DFT results

trigonal AgSb₂ [P3̄m1] | MS2 | volume: 24.3 Å³/atom
monoclinic ordered HfS₀.₅Se₁.₅ [C2/m] | r2SCAN+D3(BJ) (remark: without LO-TO splitting) | top optical phonon: 298 cm-1
rhombohedral KAgF₆ [R3̄m] | PET-MAD-S 1.6+D3(BJ) (machine-learned potential) | volume: 14.4 Å³/atom
orthorhombic CaLaZnIn [Imm2] | HSE06 hybrid DFT | volume: 28.3 Å³/atom
cubic Rh₂CuGe [Fm3̄m] | r2SCAN meta-GGA | energy of formation: -0.40 eV/atom
MoIrNiZn [I-4m2] | HSE06 hybrid DFT | density of states within about 0.2 eV of the Fermi level: 0.536 states/eV per atom | mean Fermi velocity: 3.858 10⁵ m/s
monoclinic BiSbGeO₅ [Cm] | DFT (PBEsol) (remark: doubtful) | hole mass (harmonic mean over directions): 2.932 m_e
monoclinic PtSeBr₂ [P2₁/m], using the PtTeBr₂ cell parameters | HSEsol | calculated smallest direct gap: 2.194 eV
tetragonal AgLi₂AsS₄ [I4̄2m] | r2SCAN meta-GGA (remark: doubtful) | lattice thermal conductivity along the c axis at 300 K: 1.445 W/(m K)
rhombohedral Y₂Pt₃Si [R3̄m] | r2SCAN meta-GGA | volume: 18.0 Å³/atom
tetragonal ordered Sn₀.₅Si₀.₅P [I4̄2d] | HSE06 hybrid DFT | lowest optical phonon at the zone centre (negative if imaginary): 53.89 cm⁻¹
tetragonal CsKSe [P4/nmm], using the CsKS cell parameters | MVS | calculated smallest direct gap: 3.457 eV
Y6SbAs3Se2 [C2] | DFT (PBEsol) (remark: without LO-TO splitting) | top optical phonon: 223 cm-1
YScInAl [P4mm] | r2SCAN+D3(BJ)-ATM | density of states within about 0.2 eV of the Fermi level: 0.453 states/eV per atom | mean Fermi velocity: 3.759 10⁵ m/s
Sn2S3 [C2/m] | rVV10 | density of states within about 0.4 eV of the Fermi level: 0.454 states/eV per atom | highest zone-centre vibration of the computed cell: 269.0 cm⁻¹
Pb2SeTe [P-6m2] | DFT (PBEsol) | volume: 38.3 Å³/atom